Computed values

At the r2SCAN level, carbon diffusing interstitially in molybdenum mononitride (Pnma) (at rest C takes a site of N and pushes that atom out, at the highest saddle for diffusion within the (100) plane, C next to 2 N) shows a lower vibrational energy ħω of C perpendicular to the migration path (host atoms fixed) of 78 meV and a vibrational quantum of C for the higher of two modes orthogonal to the reaction coordinate (rigid host) of 105 meV.